| Formula | Case | Method | Remark | +1/0 trap level above the Si0.75Ge0.25 valence band edge [eV] |
|---|---|---|---|---|
| an O vacancy near the interface of SiO2 on Si0.75Ge0.25(110) strained to Si | 0.6 Å into the amorphous SiO2 from interface 2, at a site bonded to 2 Si | HISS | one site in one model; one charge is only metastable; the same calculation in HSE06 missed its lab check | -2.77 |